Calculations on TlIn3Br8 in C2/m with r2SCAN+rVV10 yield an occupation n_4p per Br atom of 5.3 and a normalized first moment of the occupied Br 4p projected density of states about the VBM of -1.86 eV.
Calculations on Mg6AgZn5 in Cmmm with r²SCAN yield an occupation n_4d per Ag atom of 9.9, an Ag 4d-band center vs. E_F (occupied states) of -5.61 eV, an occupation n_3d per Zn atom of 10 and a Zn 3d-band center vs. E_F (occupied states) of -7.73 eV.
With r2SCAN+rVV10, we obtain for Eu11Zn6Sb12 in C2/m an occupation n_5d per Eu atom of 1.7, an occupation n_4f per Eu atom of 6.9, a Eu 4f-band center vs. E_F (occupied states) of -0.39 eV, an occupation n_3d per Zn atom of 10, a Zn 3d-band center vs. E_F (occupied states) of -7.97 eV and an occupation n_5s per Sb atom of 1.5.
Calculations on Sr3Pa2ZrN6 in C2/m with r²SCAN yield an occupation n_2p per N atom of 4.1 and a N 2p-band center vs. E_F (occupied states) of -3.69 eV.